DFT results

Zr2Zn2Al (I4/mmm)
functional: r2SCAN meta-GGA
r.m.s. velocity on the Fermi surface: 4.84 10⁵ m/s
ħω_p,a: 4.85 eV
plasma energy along the b direction: 4.85 eV
ωp,c: 2.66 eV

SrCu5P3 (No. 63)
functional: r2SCAN meta-GGA
r.m.s. velocity on the Fermi surface: 4.45 10⁵ m/s
ħω_p,a: 4.33 eV
plasma energy along the b direction: 3.42 eV
ωp,c: 2.22 eV

Ti3SiN2 (No. 194)
functional: r2SCAN meta-GGA
r.m.s. velocity on the Fermi surface: 3.33 10⁵ m/s
ħω_p,a: 3.23 eV
plasma energy along the b direction: 3.23 eV
ωp,c: 2.99 eV

CsCu4Se3 (P4/mmm)
functional: r2SCAN meta-GGA
r.m.s. velocity on the Fermi surface: 2.80 10⁵ m/s
ħω_p,a: 2.49 eV
plasma energy along the b direction: 2.49 eV
ωp,c: 0.89 eV

BaSr (Cmmm)
functional: r2SCAN meta-GGA
r.m.s. velocity on the Fermi surface: 3.97 10⁵ m/s
ħω_p,a: 2.37 eV
plasma energy along the b direction: 1.99 eV
ωp,c: 1.91 eV

Tc5Si3 (No. 140)
functional: r2SCAN meta-GGA
r.m.s. velocity on the Fermi surface: 2.32 10⁵ m/s
ħω_p,a: 2.47 eV
plasma energy along the b direction: 2.47 eV
ωp,c: 3.67 eV

PtCu3 (Pm-3m)
functional: r2SCAN meta-GGA
r.m.s. velocity on the Fermi surface: 7.42 10⁵ m/s
ħω_p,a: 6.76 eV
plasma energy along the b direction: 6.76 eV
ωp,c: 6.76 eV

Ca2AlGe (Amm2)
functional: r2SCAN meta-GGA
r.m.s. velocity on the Fermi surface: 4.85 10⁵ m/s
ħω_p,a: 1.68 eV
plasma energy along the b direction: 3.89 eV
ωp,c: 1.35 eV

CaHf3N4 (P63/mmc)
functional: r2SCAN meta-GGA
r.m.s. velocity on the Fermi surface: 7.00 10⁵ m/s
ħω_p,a: 4.99 eV
plasma energy along the b direction: 4.99 eV
ωp,c: 3.79 eV

Rh3In2S2 shandite
functional: r2SCAN meta-GGA
r.m.s. velocity on the Fermi surface: 3.72 10⁵ m/s
ħω_p,a: 3.07 eV
plasma energy along the b direction: 3.07 eV
ωp,c: 3.04 eV

V3Au2 (No. 139)
functional: r2SCAN meta-GGA
r.m.s. velocity on the Fermi surface: 3.41 10⁵ m/s
ħω_p,a: 4.07 eV
plasma energy along the b direction: 4.07 eV
ωp,c: 2.75 eV

AuAl (No. 62)
functional: r2SCAN meta-GGA
r.m.s. velocity on the Fermi surface: 11.40 10⁵ m/s
ħω_p,a: 7.98 eV
plasma energy along the b direction: 6.25 eV
ωp,c: 5.36 eV

Y4NiAg (No. 216)
functional: r2SCAN meta-GGA
r.m.s. velocity on the Fermi surface: 1.05 10⁵ m/s
ħω_p,a: 1.00 eV
plasma energy along the b direction: 1.00 eV
ωp,c: 1.00 eV

Cu2HfGa (No. 194)
functional: r2SCAN meta-GGA
r.m.s. velocity on the Fermi surface: 4.91 10⁵ m/s
ħω_p,a: 4.11 eV
plasma energy along the b direction: 4.11 eV
ωp,c: 3.76 eV

TlTi3S6 (No. 164)
functional: r2SCAN meta-GGA
r.m.s. velocity on the Fermi surface: 3.61 10⁵ m/s
ħω_p,a: 2.84 eV
plasma energy along the b direction: 2.84 eV
ωp,c: 0.41 eV